When the cubic NdZn(110)/trigonal SrMg2N2(10-11) interface is calculated with r2SCAN+rVV10 with HSE06 band edges (remark: this method failed a lab check: a barrier's change between two metals on one substrate; 4f levels left out), the E_c − E_F at the interface is 0.934 eV and the E_F − E_v at the interface is 2.01 eV.
We ran r2SCAN+rVV10 on R-3 MgPdF6(0001) on P63/mmc MoSe2(0001) and found that its work of separation W_sep is 0.460 J m-2, its smallest cross-interface atomic separation is 2.84 Å and its interface dipole potential step ΔV is 2.99 eV.
When Fm-3m Ag(110) on Ama2 Sr2SnS4(010) is calculated with r2SCAN+rVV10 (remark: this method failed a lab check: work of separation), the work of separation W_sep is 0.719 J m-2.
We ran r2SCAN+rVV10 on rhombohedral KDyS2(0001) on top of hexagonal MoTe2(0001) and found that its work of separation W_sep is 0.211 J m-2, its smallest cross-interface atomic separation is 3.45 Å and its interface dipole potential step ΔV is -1.85 eV.
When rhombohedral KSmS2(10-14) grown on tetragonal Ba3In2O6(001) is calculated with r2SCAN+rVV10 with HSE06 band edges (remark: 4f levels left out), the barrier height for holes going from the film to the substrate is 1.40 eV and the barrier height for electrons going from the substrate to the film is 2.38 eV.
We ran r2SCAN+rVV10 on Pnma GeSe(100) on P-3m1 Ag2BaS2(0001) and found that its work of separation W_sep is 0.637 J m-2, its smallest cross-interface atomic separation is 2.70 Å and its interface dipole potential step ΔV is -0.294 eV.
We ran r2SCAN+rVV10 with HSE06 band edges on the cubic Ag(110)/hexagonal MoTe2(0001) interface, fit 2 (remark: this method failed a lab check: a barrier's change between two metals on one substrate) and found that its E_c − E_F at the interface is 0.253 eV and its E_F − E_v at the interface is 0.956 eV.
We ran HSE06 + SOC on the GaAs/InP heterojunction on In0.875Ga0.125P(001) and found that its barrier height for electrons going from the first layer to the second layer is 0.0514 eV, its barrier height for holes going from the first layer to the second layer is 0.509 eV, its calculated band gap E_g of the first layer is 0.839 eV and its calculated band gap E_g of the second layer is 1.40 eV. When the interface of InP with GaAs is measured, the conduction band offset is 0.43 eV (in size).
When orthorhombic Zr3AlN(001) on top of tetragonal Si3Ge(210) [diamond structure (310)] is calculated with r2SCAN+rVV10, the smallest cross-interface atomic separation is 1.82 Å and the interface dipole potential step ΔV is -1.35 eV.
When orthorhombic LaCrO3(100) on top of tetragonal AlGaAs2(112) [zincblende (110)] is calculated with r2SCAN+rVV10, the work of separation W_sep is 1.71 J m-2, the smallest cross-interface atomic separation is 1.80 Å and the interface dipole potential step ΔV is -1.82 eV.
When tetragonal RbN3(100) grown on tetragonal CuGaS2(101) is calculated with r2SCAN+rVV10 with HSE06 band edges, the barrier height for holes going from the film to the substrate is -1.65 eV and the barrier height for electrons going from the substrate to the film is 1.72 eV.
When the ZrSe2/WSeTe vdW heterojunction is calculated with HSE06 with r2SCAN's spin-orbit shift (remark: unreliable, as it has next to no gap), the calculated band gap E_g of the bottom layer is 1.49 eV and the calculated band gap E_g of the top layer is 1.08 eV.